Crystal & Space group & System & Functional & Result \\
\hline
O$_6$TeW & No. 148 & - & r2SCAN+U & crystal density 6.96 g cm⁻³; energy relative to competing phases 19 meV per atom \\
Ga$_2$Hg$_3$S$_6$ & No. 5 & spin polarisation off & r2SCAN & atomic volume 24.5 Å^3/atom \\
alpha-AsRh$_2$(1 0 0) surface & - & - & r2SCAN & vacuum work function 4.81 eV \\
BaK$_2$O$_{16}$P$_4$V$_2$ & No. 2 & element: Li & derived from the filling of voids (a learned potential's choice of filling) & Li insertion capacity 75 mAh/g \\
Ca7Zn16GeSb16 & C2/m & (110) surface & r2SCAN & γ$_{surf}$ 0.45 J/m^2 \\
Ge$_2$O$_7$Sc$_2$ & No. 92 & - & r2SCAN & magnetization M 0.00 μB per atom \\
Ba5As3O & I4/mcm & - & r2SCAN+rVV10 & flatness of the equilibrium crystal shape 1; percentage area of the main crystallographic form in the equilibrium habit 41 %; area-weighted mean surface energy from the Wulff construction 0.59 J/m^2; E$_f$ of a 5 nm nanoparticle -1.512 eV atom⁻¹; sphericity (Wulff construction) 0.93; relative area of the {001} form in the equilibrium morphology 0.0 % \\
full-Heusler GaRu$_2$Ta & - & - & HSE06 & computed lowest direct bandgap 0.76 eV \\